optPBE-vdW predicts that LaYRh2In4 [C2/m] (at 3 GPa) has a cell volume per atom of 22.3 Å³/atom.